r2SCAN+rVV10 predicts that initially bare monoclinic HfO2(-111), after replacing 6.9 O per nm² by S (1.31 nm² cell) (remark: a rebuilt layer, which a real surface needn't reach) has a highest occupied state of the slab's upper half relative to the vacuum level of -7.08 eV and an E$_{LUMO}$ − E$_{vac}$ for the upper half of the slab of -4.08 eV.

r2SCAN+rVV10 gives GaN(0001) having three Ga–NH$_2$ and one Ga–NH$_3$ per four top-layer Ga atoms, with 2.9 Ga–NH$_2$ per nm² then converted to Ga–F (1.05 nm² surface cell) (remark: the polar slab has an unscreened field) a highest occupied state of the slab's upper half relative to the vacuum level of -5.70 eV and an E$_{LUMO}$ − E$_{vac}$ for the upper half of the slab of -2.23 eV.

r2SCAN+rVV10 predicts that initially bare amorphous InGaZnO4, after adsorbing 0.9 HF per nm² (1.16 nm² cell) (remark: one patch of a glass that a learned potential made) has a highest occupied state of the slab's upper half relative to the vacuum level of -6.70 eV and an E$_{LUMO}$ − E$_{vac}$ for the upper half of the slab of -4.78 eV.

r2SCAN+rVV10 predicts that β-Si$_3$N$_4$(10-10) with 1.5 HF/nm² adsorbed on the bare surface (1.32 nm² surface cell) (remark: a rebuilt layer, which a real surface needn't reach) has a highest occupied state of the slab's upper half relative to the vacuum level of -5.45 eV and an E$_{LUMO}$ − E$_{vac}$ for the upper half of the slab of -3.06 eV.

r2SCAN+rVV10 predicts that initially bare bixbyite In2O3(111), after replacing 1.7 O per nm² by 2 Br each (1.78 nm² cell) has a highest occupied state of the slab's upper half relative to the vacuum level of -7.41 eV and an E$_{LUMO}$ − E$_{vac}$ for the upper half of the slab of -5.48 eV.

r2SCAN+rVV10 gives initially clean amorphous Al$_2$O$_3$ with 5.4 O atoms per nm² each replaced by 2 Cl (1.11 nm² surface cell) (remark: a rebuilt layer, which a real surface needn't reach; one patch of a glass that a learned potential made) a highest occupied state of the slab's upper half relative to the vacuum level of -8.19 eV and an E$_{LUMO}$ − E$_{vac}$ for the upper half of the slab of -3.99 eV.

HSE06//r2SCAN+rVV10 predicts that fluorinated wurtzite ZnO(0001), with 5.6 bridging F per nm² (1.08 nm² surface cell) (remark: the polar slab has an unscreened field) has a highest occupied state of the slab's upper half relative to the vacuum level of -7.66 eV and an E$_{LUMO}$ − E$_{vac}$ for the upper half of the slab of -4.72 eV.

r2SCAN+rVV10 gives Cl-covered AlN(10-10) at a coverage of 8.6 Cl atoms/nm², starting from the clean surface (0.93 nm² surface cell) (remark: a rebuilt layer, which a real surface needn't reach) a highest occupied state of the slab's upper half relative to the vacuum level of -7.56 eV and an E$_{LUMO}$ − E$_{vac}$ for the upper half of the slab of -5.76 eV.